Calculated properties

* ordered Mg0.25Cd0.75S0.5Se0.5 (Fmm2): rMGGAC electron band mass 0.21 m0
* VCl2 (C2/m): PBEsol+DMFT maximum dynamically screened moment of a d shell in the paramagnetic state 2.964 μ_B, instantaneous d-shell moment (maximum over sites) 3.044 μ_B
* Y2TeH4 (R-3m): DFT-HSE06 formation enthalpy -0.96 eV atom⁻¹
* MgAg2ZrSe4 (I-42m): MACE-MPA-0 (machine-learned potential) K0 37 GPa
* Hf2NiAu (P4mm): DFT-PBEsol lowest zone-centre optic mode frequency (negative when imaginary) 97.06 1/cm, phonon contribution to the basal-plane electrical resistivity at room temperature 18.09 uOhm cm, phonon-limited electrical resistivity ρc at room temperature 19.87 uOhm cm, electron-phonon coupling strength λ 0.281, electron mean free path (EMFP) at room temperature 7.429 nm
* KLaSSe (R3m): DFT-PBEsol V/N 29.7 Å³/atom
* Yb2BiTe (R-3m): DFT-HSE06 (remark: without LO-TO splitting) ω_max(Γ) 116 1/cm
* SnPtS4 (Imma): DFT-r2SCAN electron band mass 0.45 m0